According to r2SCAN meta-GGA, an In atom (bonded to 6 O; to 5 O without the defect; 3.35 Å from the defect) at an O vacancy (charge +2; the missing O was bonded to 4 In; nearest metals In at 2.3 Å, In at 2.3 Å, In at 2.3 Å, In at 2.5 Å and In at 3.3 Å) in amorphous In-Zn-O with In:Zn = 1:1 (remark: not checked against measurements; a learned potential made the glass; the structure isn't a minimum in HSE06; includes a lasting rearrangement of the glass; without the cell's charged background, about 0.2 eV higher per unit of positive charge; with the core hole its sign may differ) has an initial-state In 1s binding-energy shift (relative to its element's mean in the defect-free film) of -0.16 eV and an initial-state In 1s binding-energy shift (relative to the same atom without the defect) of -0.40 eV. According to r2SCAN meta-GGA, an In atom (bonded to 4 O; 2.96 Å from the defect) at an O vacancy (charge 0; the missing O was bonded to 2 In and 1 Ga; nearest metals In at 2.2 Å, In at 2.3 Å, Ga at 2.9 Å, In at 3.0 Å and Zn at 3.4 Å) in amorphous mixed oxide of indium, gallium and zinc in the atomic proportions 2:3:1 (remark: not checked against measurements; a learned potential made the glass; it may ionize in a larger cell; with the core hole its sign may differ) has an initial-state In 1s binding-energy shift (relative to its element's mean in the defect-free film) of 0.38 eV and an initial-state In 1s binding-energy shift (relative to the same atom without the defect) of -0.04 eV. At the r2SCAN meta-GGA level, an In atom (neighbours O at 2.14, 2.19, 2.19, 2.21 and 2.28 Å; H at 1.82 Å; nearest metal Ga at 3.12 Å; 1.82 Å from the defect) at interstitial H (charge -1; as H on metal; nearest metals In at 1.8 Å, In at 2.1 Å, In at 2.9 Å, In at 2.9 Å and In at 3.2 Å) in amorphous mixed oxide of indium, gallium and zinc in the atomic proportions 10:1:1 (remark: not checked against measurements; a learned potential made the glass; usually not the lowest form at this charge; without the cell's charged background, about 0.2 eV higher per unit of positive charge; with the core hole its sign may differ) shows an initial-state In 1s binding-energy shift (relative to its element's mean in the defect-free film) of -0.04 eV and an initial-state In 1s binding-energy shift (relative to the same atom without the defect) of -0.10 eV. At the r2SCAN meta-GGA level, an In atom (with a share of the trapped electrons; neighbours O at 2.14, 2.29 and 2.37 Å; H at 2.16 Å; nearest metal In at 2.96 Å; 1.62 Å from the defect) at an O vacancy holding one H (charge -1; as H on metal; the missing O was bonded to 3 In; nearest metals In at 1.6 Å, In at 2.1 Å, In at 2.2 Å, Ga at 2.9 Å and Ga at 3.5 Å) in amorphous InGaZnO4 generated with a cooling rate of 3 K/ps (remark: not checked against measurements; a learned potential made the glass; metals trap two of the electrons, and in HSE06 such forms are almost never as stable as charge +1; without the cell's charged background, about 0.2 eV higher per unit of positive charge; with the core hole its sign may differ) shows an initial-state In 1s binding-energy shift (relative to its element's mean in the defect-free film) of 0.23 eV and an initial-state In 1s binding-energy shift (relative to the same atom without the defect) of 0.10 eV.